Calculated properties

Compound, System, Theory, Remark, Result
shorted capacitor of monoclinic (P21/c) ZrO2 (001) between Si-ended CoSi2(001) electrodes, "8 cation planes thick, clamped to the polar phase's lattice, twofold axis a along the polar phase's long axis, fluorite-type CoSi2 strained to fit the film, abrupt single-domain model", LDA on r2SCAN+rVV10 geometries, not checked against measurements, magnitude of E⊥ in the film 0.0 MV/cm
orthorhombic (Pca2_1) Hf0.5Zr0.5O2(001) ferroelectric capacitor with Mo(110) electrodes at zero bias, "8 cation planes thick, ordered alloy, bcc Mo strained to fit the film, abrupt single-domain model, polarization counted from cubic fluorite, with 1/6 O removed for each outermost cation at its top interface, polarized toward the top interface", TASK on r2SCAN+rVV10 geometries, not checked against measurements, "through-thickness electric field in the film (positive along P, negative against it) -0.8 MV/cm"
slab of hexagonal wurtzite AlN(0001) in contact on both sides with the (0001) surface of short-circuited titanium electrodes, "8 cation planes thick, hcp Ti strained to fit the film, single domain", r2SCAN+rVV10, not checked against measurements; the electrode is strained by up to 5.9%; an interface reacted, "through-thickness electric field in the film (positive along P, negative against it) 6.3 MV/cm"
tetragonal (P4mm) PbTiO3(001) sandwiched between short-circuited Pd(001) electrodes, "16 cation planes thick, ending in TiO2 below and PbO above, fcc Pd strained to fit the film, abrupt single-domain model, polarized away from the top interface", TASK on r2SCAN+rVV10 geometries, "not checked against measurements; carriers spilled into the film in r2SCAN+rVV10, so barriers and fields reflect a pinned band edge, not the interface", "through-thickness electric field in the film (positive along P, negative against it) -5.4 MV/cm"
"shorted Hf0.5Zr0.5O2-based FeCAP (Pca21 phase, (111) orientation) with Al(111) electrodes", "6 cation planes thick, ordered alloy, fcc Al strained to fit the film, abrupt single-domain model, polarization counted from cubic fluorite", r2SCAN+rVV10, not checked against measurements, "through-thickness electric field in the film (positive along P, negative against it) 0.5 MV/cm"
a shorted capacitor of polar (Pca21) Hf0.5Zr0.5O2 (001) between W(110) electrodes, "8 cation planes thick, ordered alloy, bcc W strained to fit the film, single domain, polarization counted from cubic fluorite, with Si in place of all the outermost cations at its top interface, polarized away from the top interface", LDA on r2SCAN+rVV10 geometries, not checked against measurements; an interface reacted, "through-thickness electric field in the film (positive along P, negative against it) 1.5 MV/cm"
zero-bias junction of FE Hf0.5Zr0.5O2(001) (Pca2_1) with Nb-terminated NbN(111) on both sides, "8 cation planes thick, ordered alloy, rock-salt NbN strained to fit the film, abrupt single-domain model, polarization counted from cubic fluorite", LDA on r2SCAN+rVV10 geometries, not checked against measurements; an electrode reconstructed; a band edge may be pinned at the Fermi level, "through-thickness electric field in the film (positive along P, negative against it) -2.7 MV/cm"
short-circuited metal-ferroelectric-metal capacitor with (001)-oriented Pca21 ZrO2 and NiAl(110) electrodes, "8 cation planes thick, CsCl-type NiAl strained to fit the film, abrupt single-domain model, polarization counted from cubic fluorite", LDA on r2SCAN+rVV10 geometries, not checked against measurements; the electrode is strained by up to 7.8%; an electrode reconstructed, "through-thickness electric field in the film (positive along P, negative against it) -1.9 MV/cm"
tetragonal (P4mm) PbZr0.5Ti0.5O3(001) sandwiched between short-circuited Ag(001) electrodes, "17 cation planes thick, ending in (Zr,Ti)O2, ordered alloy, fcc Ag strained to fit the film, abrupt single-domain model", LDA on r2SCAN+rVV10 geometries, "not checked against measurements; sensitive to the k-mesh; a band edge is near the Fermi level in r2SCAN+rVV10, so carriers may spill into the film", "through-thickness electric field in the film (positive along P, negative against it) -4.5 MV/cm"
"shorted KNbO3 FeCAP (P4mm phase, (001) orientation) with SrO-terminated SrVO3(001) on both sides", "17 cation planes thick, ending in NbO2, cubic perovskite SrVO3 strained to fit the film, abrupt single-domain model", RPBE on r2SCAN+rVV10 geometries, "not checked against measurements; sensitive to the k-mesh; carriers spilled into the film in r2SCAN+rVV10, so barriers and fields reflect a pinned band edge, not the interface", "through-thickness electric field in the film (positive along P, negative against it) -0.4 MV/cm"
orthorhombic (Pca2_1) Hf0.5Zr0.5O2(111) ferroelectric capacitor with Ru(0001) electrodes at zero bias, "6 cation planes thick, ordered alloy, hcp Ru strained to fit the film, abrupt single-domain model, polarization counted from cubic fluorite", TASK on r2SCAN+rVV10 geometries, not checked against measurements, "through-thickness electric field in the film (positive along P, negative against it) 1.5 MV/cm"
a shorted capacitor of polar (Pca21) ZrO2 (111) between Al(111) electrodes, "6 cation planes thick, fcc Al strained to fit the film, abrupt single-domain model, polarization counted from cubic fluorite", r2SCAN+rVV10, not checked against measurements, "through-thickness electric field in the film (positive along P, negative against it) 0.8 MV/cm"